First-principles data

Calculations on the gas-phase reaction AlHMe2 + H2O → AlHMe(OH) + CH4 with r2SCAN-D4//PBE0-D3(BJ) (remark: not checked against measurements; the reactants first form a complex; the barrier from the reactants' complex may be much higher) yield a H_TS − ΣH(separated reactants) at 298 K, one step of -32.6 kJ mol⁻¹.

With r2SCAN-D4//PBE0-D3(BJ), we obtain for the gas-phase reaction SiH3(NSi2H6) + HF → SiH2F(NSi2H6) + H2 (NSi2H6: disilylamido) (remark: not checked against measurements; the barrier from the reactants' complex may be much higher) a H_TS − ΣH(separated reactants) at 298 K, one step of 87.1 kJ mol⁻¹.

With ωB97M-V//PBE0-D3(BJ), we obtain for the gas-phase reaction Ga(dmap) + H2O → Ga(OH) + Hdmap (dmap: 1-dimethylamino-2-propoxo) (remark: not checked against measurements; the saddle lies below the separated products; the reactants first form a complex; the barrier from the reactants' complex may be much higher) a H_TS − ΣH(separated reactants) at 298 K, one step of -15.1 kJ mol⁻¹, an activation Gibbs energy ΔG‡ at 298 K and 1 bar for a single step, with separated reactants as the zero of energy of 33 kJ mol⁻¹, an activation Gibbs energy ΔG‡ at 500 K and 1 bar for a single step, with separated reactants as the zero of energy of 66 kJ mol⁻¹ and an activation Gibbs energy ΔG‡ at 700 K and 1 bar for a single step, with separated reactants as the zero of energy of 98 kJ mol⁻¹.

Calculations on the gas-phase reaction SiCl(CH3)3 + HOSiH2OSiH2OH → Si(CH3)3(OSiH2OSiH2OH) + HCl (second reactant: a molecular model of a pair of neighbouring silanols; surface modeled: silica) with PW6B95-D3(BJ)//ωB97X-D3(BJ) (remark: not checked against measurements; a proton relay through the neighboring OH wasn't searched, and can be far lower) yield a ΔH‡(298 K) relative to separated reactants on the singlet surface of 81.1 kJ mol⁻¹.

Calculations on the gas-phase ligand-exchange reaction SiH2Cl2 + Al(CH3)3 → SiHCl2CH3 + AlH(CH3)2 with PW6B95-D3(BJ)//ωB97X-D3(BJ) (remark: not checked against measurements) yield a ΔH‡(298 K) relative to separated reactants on the singlet surface of 52.7 kJ mol⁻¹.

With PW6B95-D3(BJ)//ωB97X-D3(BJ), we obtain for the gas-phase reaction Mo(MeCp)(CO)(NO) + Si(OH)2(OSiH3)2 → MoH(OSi(OH)(OSiH3)2)(MeCp)(CO)(NO) (second reactant: a molecular model of a geminal silanol; surface modeled: silica) (remark: not checked against measurements) a ΔH‡(298 K) relative to separated reactants on the singlet surface of -33.1 kJ mol⁻¹.

Calculations on the gas-phase reaction SiF3CH3 → CH3F + SiF2 with PBE0-D3(BJ) (remark: the same calculation in ωB97M-V missed its lab check on main-group barriers) yield a transition-state enthalpy relative to reactants at 298 K, one step of 501.4 kJ mol⁻¹ and an entropy of activation at 298 K and 1 bar for a single step of 19 J/(mol K).

Calculations on the gas-phase reaction IrCp(cod) + NH3 → Ir(NH2)(cod) + CpH (cod: 1,5-cyclooctadiene) with r2SCAN-D4//ωB97M-V (remark: not checked against measurements; the saddle lies below the separated products; the barrier from the reactants' complex may be much higher) yield a H_TS − ΣH(separated reactants) at 298 K, one step of 104.9 kJ mol⁻¹.

With PBE0-D3(BJ)//ωB97X-D3(BJ), we obtain for the gas-phase reaction Ru(chd)(CO)2 + Si(NH2)4 → RuH(NHSi(NH2)3)(chd)(CO)2 (second reactant: a molecular model of an amino group; surface modeled: silicon nitride; chd: 1,3-cyclohexadiene) (remark: not checked against measurements) a ΔH‡(298 K) relative to separated reactants on the singlet surface of 82.2 kJ mol⁻¹.

Calculations on the gas-phase reaction SiH3(vinyl) → SiH4 + C2H2 with ωB97M(2)//PBE0-D3(BJ) (remark: not checked against measurements) yield a H_TS − H_reactants at 298 K, single step of 393.8 kJ mol⁻¹.

With PW6B95-D3(BJ)//ωB97X-D3(BJ), we obtain for MoO2Br2 + HCl → MoO(OH)Br2Cl (addition, gas phase) (remark: not checked against measurements; part of the path wasn't followed, so the barrier may be higher) a ΔH‡(298 K) relative to separated reactants on the singlet surface of 57.9 kJ mol⁻¹.

With ωB97M-V//ωB97X-D3(BJ), we obtain for the gas-phase protolysis Si(CH3)3(N(CH3)2) + HCl → SiCl(CH3)3 + HN(CH3)2 (remark: this method missed its lab check on activation energies) a ΔH‡(298 K) relative to separated reactants on the singlet surface of 8.9 kJ mol⁻¹.

With ωB97M-V//PBE0-D3(BJ), we obtain for the gas-phase reaction Mo(NEt2)6 → Mo(NHEt)(NEt2)5 + C2H4 (remark: not checked against measurements; the program warned about an electronic state; a species has a lower, rearranged form) a H_TS − H_reactants at 298 K, single step of 264.6 kJ mol⁻¹, an activation Gibbs energy ΔG‡ at 298 K and 1 bar for a single step of 266 kJ mol⁻¹, an activation Gibbs energy ΔG‡ at 500 K and 1 bar for a single step of 265 kJ mol⁻¹ and an activation Gibbs energy ΔG‡ at 700 K and 1 bar for a single step of 263 kJ mol⁻¹.

Calculations on the gas-phase reaction SiCl3(NMe2) → SiHCl3 + MeN=CH2 with ωB97M(2)//PBE0-D3(BJ) (remark: not checked against measurements) yield a H_TS − H_reactants at 298 K, single step of 323.7 kJ mol⁻¹.

Calculations on the gas-phase reaction AlMe2Et → AlHMe2 + C2H4 with ωB97M-V//PBE0-D3(BJ) (remark: this method missed its lab check) yield a H_TS − H_reactants at 298 K, single step of 129.4 kJ mol⁻¹, an activation Gibbs energy ΔG‡ at 298 K and 1 bar for a single step of 141 kJ mol⁻¹, an activation Gibbs energy ΔG‡ at 500 K and 1 bar for a single step of 146 kJ mol⁻¹ and an activation Gibbs energy ΔG‡ at 700 K and 1 bar for a single step of 151 kJ mol⁻¹.

With PBE0-D3(BJ)//ωB97X-D3(BJ), we obtain for MoO2Br2 + HCOOH → MoO2(HCOO)Br + HBr (gas-phase protonolysis) (remark: the same calculation in ωB97M-V missed its lab check on activation energies; the saddle lies below the separated products) a ΔH‡(298 K) relative to separated reactants on the singlet surface of 35.0 kJ mol⁻¹.

Calculations on the gas-phase reaction GeCl3(OiPr) → GeHCl3 + Me2CO with PBE0-D3(BJ) (remark: not checked against measurements) yield a H_TS − H_reactants at 298 K, single step of 236.5 kJ mol⁻¹ and a ΔS‡ (298 K, 1 bar), one step of -10 J/(mol K).

With PW6B95-D3(BJ)//ωB97X-D3(BJ), we obtain for the gas-phase ligand exchange Ni(tmeda)Cl2 + SiH2Cl2 → NiH(tmeda)Cl + SiHCl3 (tmeda: tetramethylethylenediamine) (remark: not checked against measurements; the saddle lies below the separated products) a ΔH‡(298 K) relative to separated reactants on the triplet surface of 27.4 kJ mol⁻¹.

With CCSD(T)//PBE0-D3(BJ), we obtain for the gas-phase reaction Si(CH3)3(N(CH3)2) → SiH(CH3)3 + CH3NCH2 (remark: the same calculation in ωB97M-V missed its lab check on main-group barriers) a transition-state enthalpy relative to reactants at 298 K, one step of 342.5 kJ mol⁻¹.

With CCSD(T)//ωB97X-D3(BJ), we obtain for the formation of WO2Cl and CH3Cl from WO2Cl2 and CH3 via gas-phase abstraction (remark: the same calculation in ωB97M-V missed its lab check on activation energies; the saddle lies below the separated products; strong spin-orbit coupling is left out; its basis overbinds saddles with such heavy atoms, so the barrier is probably too low) a H(TS) − H(separated reactants) at 298 K on the doublet (S = 1/2) surface of 68.6 kJ mol⁻¹.

Calculations on the gas-phase reaction InCl2(NEt2) → InCl2(NHEt) + C2H4 with ωB97M(2)//PBE0-D3(BJ) (remark: not checked against measurements; the program warned about an electronic state) yield a H_TS − H_reactants at 298 K, single step of 278.6 kJ mol⁻¹.

With PW6B95-D3(BJ)//ωB97X-D3(BJ), we obtain for the gas-phase protolysis RhCp(CO)2 + N2H4 → Rh(NH2NH)(CO)2 + CpH (remark: the same calculation in ωB97M-V missed its lab check on activation energies) a ΔH‡(298 K) relative to separated reactants on the singlet surface of 128.8 kJ mol⁻¹.

Calculations on the gas-phase reaction Si(OCH3)3(CH2CH2CH3) + Si(NH2)4 → Si(NH2)3(NHSi(OCH3)2(CH2CH2CH3)) + CH3OH (second reactant: a molecular model of an amino group; surface modeled: silicon nitride) with PBE0-D3(BJ)//ωB97X-D3(BJ) (remark: not checked against measurements) yield a ΔH‡(298 K) relative to separated reactants on the singlet surface of 96.3 kJ mol⁻¹.

Calculations on the reaction InCl3(g) + SiHCl3(g) → In(SiCl3)Cl2(g) + HCl(g) with ωB97M-V//ωB97X-D3(BJ) (remark: not checked against measurements) yield a ΔH‡(298 K) relative to separated reactants on the singlet surface of 155.1 kJ mol⁻¹.

Calculations on the gas-phase reaction SiMe2(NMe2)2 + NH3 → SiMe2(NH2)(NMe2) + HNMe2 with ωB97M-V//PBE0-D3(BJ) (remark: not checked against measurements; the barrier from the reactants' complex may be much higher) yield a H_TS − ΣH(separated reactants) at 298 K, one step of 136.1 kJ mol⁻¹, an activation Gibbs energy ΔG‡ at 298 K and 1 bar for a single step, with separated reactants as the zero of energy of 186 kJ mol⁻¹, an activation Gibbs energy ΔG‡ at 500 K and 1 bar for a single step, with separated reactants as the zero of energy of 219 kJ mol⁻¹ and an activation Gibbs energy ΔG‡ at 700 K and 1 bar for a single step, with separated reactants as the zero of energy of 251 kJ mol⁻¹.

With ωB97M-V//PBE0-D3(BJ), we obtain for the gas-phase reaction Ni(MeCp)2 + NH3 → Ni(MeCp)(NH2) + MeCpH (remark: not checked against measurements; the barrier from the reactants' complex may be much higher) a H_TS − ΣH(separated reactants) at 298 K, one step of 131.2 kJ mol⁻¹, an activation Gibbs energy ΔG‡ at 298 K and 1 bar for a single step, with separated reactants as the zero of energy of 177 kJ mol⁻¹, an activation Gibbs energy ΔG‡ at 500 K and 1 bar for a single step, with separated reactants as the zero of energy of 208 kJ mol⁻¹ and an activation Gibbs energy ΔG‡ at 700 K and 1 bar for a single step, with separated reactants as the zero of energy of 240 kJ mol⁻¹.

With ωB97M-V, we obtain for the gas-phase reaction Pb(OEt)4 → Pb(OH)(OEt)3 + C2H4 (remark: not checked against measurements) a H_TS − H_reactants at 298 K, single step of 245.8 kJ mol⁻¹, an activation Gibbs energy ΔG‡ at 298 K and 1 bar for a single step of 242 kJ mol⁻¹, an activation Gibbs energy ΔG‡ at 500 K and 1 bar for a single step of 240 kJ mol⁻¹, an activation Gibbs energy ΔG‡ at 700 K and 1 bar for a single step of 237 kJ mol⁻¹ and a ΔS‡ (298 K, 1 bar), one step of 13 J/(mol K).

Calculations on the gas-phase reaction B(OiPr)3 + NH3 → B(NH2)(OiPr)2 + iPrOH with r2SCAN-D4//PBE0-D3(BJ) (remark: not checked against measurements; the barrier from the reactants' complex may be much higher) yield a H_TS − ΣH(separated reactants) at 298 K, one step of 98.4 kJ mol⁻¹.

With PBE0-D3(BJ)//ωB97X-D3(BJ), we obtain for the reaction SiH2I2(g) + Si2H6(g) → SiH3SiH2I(g) + SiH3I(g) (remark: not checked against measurements) a ΔH‡(298 K) relative to separated reactants on the singlet surface of 190.3 kJ mol⁻¹.

With r2SCAN-D4//ωB97X-D3(BJ), we obtain for the Si(OCH2)(OCH3)3 + H2 abstraction channel of the gas-phase H + Si(OCH3)4 reaction (remark: the same calculation in ωB97M-V missed its lab check on activation energies) a H(TS) − H(separated reactants) at 298 K on the doublet (S = 1/2) surface of -2.9 kJ mol⁻¹.

Calculations on the gas-phase reaction ZnH(NMe2) → Zn + HNMe2 with CCSD(T)//PBE0-D3(BJ) (remark: not checked against measurements) yield a H_TS − H_reactants at 298 K, single step of 228.8 kJ mol⁻¹.

Calculations on the gas-phase ligand-exchange reaction Zn(CH3)2 + SiH3N(CH3)2 → Zn(N(CH3)2)(CH3) + SiH3CH3 with PW6B95-D3(BJ)//ωB97X-D3(BJ) (remark: not checked against measurements) yield a ΔH‡(298 K) relative to separated reactants on the singlet surface of 75.9 kJ mol⁻¹.